Compound  Space group  System  Theory  Result
Ni5CoFe2  #55  neutral antisite Ni on the Co sublattice, 32-atom cell, from the pure elements  DFT (r2SCAN)  defect formation enthalpy ΔH_f -0.09 eV
(001)-oriented CuCaO2 surface  #63  7.7 Å film  hybrid DFT (HSE06)  IP 4.68 eV